Calculated properties

We ran rVV10 on Ir2RhP3I5Cl in Cm and found that its ΔHf is -0.5 eV atom⁻¹.